Q: What does optB88-vdW give for PbSiCl6 (C2, #5)?
A: The volume is 28.7 Å³ per atom.

Q: What does LDA give for the (11-20) surface of w-BN (P63mc) (10.2 Å film)?
A: The electron affinity is 3.11 eV.
Experimentally, BN (cubic, F-43m) has an electron affinity of -0.3 eV.

Q: What does LDA give for the ordered In0.4Ga0.2Al0.4As(11-20) surface (R3m, #160) (thickness t = 8.3 Å)?
A: The IP is 5.32 eV.

Q: What does PBEsol give for Ge2Si5 (Cm, #8)?
A: The cell parameter a is 6.730 angstrom, the lattice parameter b is 3.886 angstrom and the c-axis length is 22.30 angstrom.

Task: estimate the revPBE result for a sheet of BiSn2Sb3Te8 (Cm, #8) (thickness of 2 layers).
Answer: computed smallest direct gap 0.419 eV

Task: estimate the PBE result for the ordered Sn0.25Si0.75(11-20) surface (P3m1, #156) (H-passivated thin film, t = 10.0 Å).
Answer: electron affinity 3.34 eV

Q: What does LDA give for a sheet of MoHfS4 (Pm, #6) (number of layers: 1)?
A: The density of states N(E) averaged over approximately EF ± 0.2 eV is 0.519 states/eV per atom.

Task: estimate the MACE-MPA-0 (machine-learned potential) result for the cubic gallium(III) antimonide(110) surface (thickness t = 13.0 Å).
Answer: surface formation energy 0.43 J/m2

Q: What does PBEsol give for Br substituting for S (next to 5 Pb and 1 Sn) in Pb5SnS3Se3 (P1) (1 in 6)?
A: The cell parameter a is 4.292 angstrom, the lattice parameter b is 7.398 angstrom, the c-axis length is 11.13 angstrom, the average nearest-neighbor distance at the 6-coordinate dopant site is 3.131 angstrom and the volume change per atom is 2.119 %.

Q: What does PBEsol+D3(BJ) give for a sheet of BiSbSe2Te (R3m, #160) (thickness of 2 layers)?
A: The IP is 5.43 eV.

Task: estimate the PBEsol result for Ti2HfN3 (Immm, #71).
Answer: cell parameter a 3.056 angstrom, lattice parameter b 4.321 angstrom, c-axis length 9.162 angstrom, mass per unit volume 8.682 g/cm³, ⟨dNN⟩ 2.125 angstrom and shortest interatomic distance 2.107 angstrom

Task: estimate the PBEsol result for the (110) surface of LaSb2 (Cmce) (8.9 Å film).
Answer: computed energy band gap 0.00 eV
Experimentally, bulk LaSb2 (Cmce) has a band gap of 0 eV (a metal, no gap).